At the WC level, the (1 0 0) Al4La surface (#139) (6.5 Å thick film) shows a work function of 3.69 eV.
At the PBE+D3(BJ) level, a sheet of TaMoSe4 (C2/m) (1 layer) shows a work function of 5.38 eV.
At the PBE+D3(BJ) level, a 2D sheet of MoSeTe (#11) (1L nanosheet) shows a work function of 4.61 eV.
At the LDA level, the (1 1 0) ordered Hf0.5Ti0.5N surface (#123) (8.8 Å thick film) shows a work function of 2.71 eV.
According to PBEsol, a 2D sheet of FeSe (remark: doubtful) has a work function of 4.42 eV.
Experimentally, HfN (Fm-3m) has a work function of 3.7 eV. At the PBE level, the (001) surface of rock-salt HfN (Fm-3m) (18.2 Å film) shows a work function of 2.29 eV.
At the PBEsol level, the (11-20) NbAlN2 surface (#166) (5.8 Å thick film) shows a work function of 3.96 eV.
At the PBE level, the (11-20) surface of SrZnAlSi2 (P3m1) (8.3 Å film) shows a work function of 3.96 eV.
At the r²SCAN+rVV10 level, the (11-20) delafossite CoPtO2 surface (8.6 Å thick film) shows a work function of 4.83 eV.
According to PBE, a (110) thin film of Sn (thickness ~10 Å, Si replacing the outermost Sn atoms) has a work function of 4.70 eV.
At the PBEsol level, the (1 1 0) ordered Ta0.5Nb0.5P surface (#25) (10.5 Å thick film) shows a work function of 3.99 eV.
According to PBEsol, the (100) surface of AuCuAl4 (I422) (6.2 Å film) has a work function of 4.48 eV.
According to PBEsol, the (11-20) ZnCuMgO3 surface (#156) (4.8 Å thick film) has a work function of 4.91 eV.
At the LDA level, the (0001) Zr3N2 surface (#167) (10.5 Å thick film) shows a work function of 4.80 eV.
At the AM05 level, the (0 1 0) orthorhombic WP2 surface (5.6 Å thick film) shows a work function of 5.11 eV.
At the PBEsol level, the (0001) Bi2Mg2Eu surface (#164) (15.3 Å thick film) shows a work function of 3.14 eV.
At the PBEsol level, a Zn-for-Ga substitution in a sheet of GaSe (on 1 of 18 sublattice sites) (remark: doubtful) shows a work function of 5.45 eV.
According to revPBE, the (1 1 0) PdPtSi2 surface (#26) (9.2 Å thick film) has a work function of 4.76 eV.
At the PBE level, the (1 0 0) ThCr2Si2-type Pd2BaAs2 surface (4.5 Å thick film) shows a work function of 3.08 eV.
According to PBE, the (010) surface of CoAs (Pnma) (7.0 Å film) has a work function of 4.90 eV.
At the PBEsol level, the (111) surface of PdTe2 (Pa-3) (7.6 Å film) shows a work function of 4.84 eV.
According to r²SCAN+D3(BJ), a sheet of YCl (R-3m) (1 layer) has a work function of 4.66 eV.
Experimentally, RuO2 (tetragonal, P42/mnm) has a work function of 5.2 eV. According to PBEsol, the (1 0 0) rutile RuO2 surface (11.2 Å thick film) has a work function of 5.69 eV.
At the PBEsol level, a (001) thin film of SnAuCu (~13 Å thick ({001} of the parent tetragonal lattice), outermost Sn replaced by Pb) (remark: doubtful) shows a work function of 4.17 eV.
According to PBEsol, the (1 0 0) Al3Hf2 surface (#43) (9.5 Å thick film) has a work function of 4.00 eV.
At the BLYP level, the (1 1 0) Al2CuRu surface (#123) (8.6 Å thick film) shows a work function of 4.17 eV.
According to PBEsol, the (100) surface of BaAg2As2 (I4/mmm) (4.5 Å film) (remark: doubtful) has a work function of 3.01 eV.
At the PBEsol level, the (1 1 0) VScSi4 surface (#22) (4.1 Å thick film) shows a work function of 3.77 eV.
According to LDA, a sheet of NbWS2Se2 (Cm) (2 layers) (remark: doubtful) has a work function of 5.83 eV.
When TaC (Fm-3m) is measured, the work function is 3.8 eV. At the PBEsol level, the (1 1 0) rocksalt TaC surface (9.4 Å thick film) shows a work function of 4.07 eV.
At the PBEsol level, the (11-20) Ba3NaN surface (#194) (12.5 Å thick film) shows a work function of 2.57 eV.
At the PBE level, the (1 0 0) Pb4AuRh surface (#97) (7.1 Å thick film) shows a work function of 3.59 eV.